Computed values

We ran HSE06-D3(BJ)//r2SCAN+rVV10 on the reaction AlI2* + F* + SiI4(g) → AlI3* + SiFI3(g) at a top Al atom (originally bonded to 3 O and 3 F) on fluorinated α-Al2O3(0001), θ(F) = 15.3 nm⁻² (surface unit cell of 1.37 nm²) (remark: not checked against measurements) and found that its energy change on ligand uptake is 0.26 eV.

We ran RPBE//r2SCAN+rVV10 on the reaction Al* + CO(g) → Al(CO)* at a top Al atom (originally bonded to 5 F) on α-phase AlF3(11-20) (surface unit cell of 1.39 nm²) (remark: not checked against measurements) and found that its energy change on ligand uptake is -0.39 eV.

We ran rev-vdW-DF2//r2SCAN+rVV10 on the reaction Hf(acac)* + F* + Hacac(g) → Hf(acac)2* + HF(g) at a top Hf atom (originally bonded to already come out onto the surface, 6.3 Å from its site, and has 6 F) on surface-fluorinated monoclinic HfO2(-111) (F coverage: 18.3 atoms/nm²) (rebuilt surface geometry, in-plane cell area 1.31 nm²) (remark: not checked against measurements; the surface has many rebuilt forms, and lower ones may exist; the surface is metastable, as it has a lower form) and found that its energy change on ligand uptake is -0.59 eV.

When the reaction HfCl* + F* + SiCl4(g) → HfCl2* + SiFCl3(g) at the added Hf atom (originally bonded to 6 F) on HfF4(100) + 1 HfF4 unit (surface unit cell of 1.52 nm²) is calculated with HSE06-D3(BJ)//r2SCAN+rVV10 (remark: not checked against measurements), the energy change on ligand uptake is -0.14 eV.

When the reaction Hf* + F* + Hacac(g) → Hf(acac)* + HF(g) at a top Hf atom (originally bonded to already come out onto the surface, 6.3 Å from its site, and has 6 F) on surface-fluorinated monoclinic HfO2(-111) (F coverage: 18.3 atoms/nm²) (rebuilt surface geometry, in-plane cell area 1.31 nm²) is calculated with HSE06-D3(BJ)//r2SCAN+rVV10 (remark: not checked against measurements; the surface has many rebuilt forms, and lower ones may exist; the surface is metastable, as it has a lower form), the energy change on ligand uptake is -1.07 eV.

When the reaction Hf(SCH3)2* + F* + CH3SH(g) → Hf(SCH3)3* + HF(g) at a top Hf atom (originally bonded to 6 F) on (100) HfF4 surface (surface unit cell of 1.52 nm²) is calculated with RPBE//r2SCAN+rVV10 (remark: not checked against measurements; a state may be metastable), the energy change on ligand uptake is 1.46 eV.